Simulation summary

Calculations on strontium at the potassium position in Cs1 In2 K1 Pb2 in P4mm, No. 99 (1 of 4 replaced) with HSE06 hybrid DFT (remark: doubtful) yield a density of electronic states g(E) within roughly 0.4 eV on either side of the Fermi level of 0.188 states/eV per atom. With HSE06 hybrid DFT, we obtain for tantalum at the niobium position in Ir2 Nb1 Rh1 in P4/mmm, No. 123 (x_Ta = 25%) (remark: doubtful: the k-mesh, or the interpolation on it, may be too coarse) a density of electronic states g(E) within roughly 0.4 eV on either side of the Fermi level of 0.269 states/eV per atom. Calculations on Pd2AgSn in P4/mmm with SG4 yield a density of electronic states g(E) within roughly 0.4 eV on either side of the Fermi level of 0.490 states/eV per atom. Calculations on platinum at the rhodium position (next to 6 Lu and 3 Sn) in Lu1 Rh1 Sn1 in P31m, No. 157 (1 of 9 replaced) with MS-PBEl yield a density of electronic states g(E) within roughly 0.4 eV on either side of the Fermi level of 0.507 states/eV per atom. Calculations on C54 TiSi2 with r2SCAN meta-GGA yield a density of electronic states g(E) within roughly 0.4 eV on either side of the Fermi level of 0.347 states/eV per atom. Calculations on a neutral In vacancy (6-fold site) in BaIn4Sb2 in C2/m (28-atom cell) with DFT (PBEsol) (remark: doubtful: the average over energy may be far from the value at the Fermi level itself, and can even change the other way) yield a density of electronic states g(E) within roughly 0.4 eV on either side of the Fermi level of 0.420 states/eV per atom. Calculations on manganese at the iron position in Fe1 Ni2 Pt1 in P4/mmm, No. 123 (1 of 8 replaced) with r2SCAN meta-GGA yield a density of electronic states g(E) within roughly 0.4 eV on either side of the Fermi level of 0.562 states/eV per atom, a spin polarization near the Fermi level of -54.30 %, a total spin magnetic moment of the cell of 42.91 μB and a largest on-site spin moment of 3.915 μB. Calculations on Ti substituting for Hf in HfRuNiZn in Pmmm (12.5% Ti) with rMS-RPBEl yield a density of electronic states g(E) within roughly 0.4 eV on either side of the Fermi level of 0.267 states/eV per atom.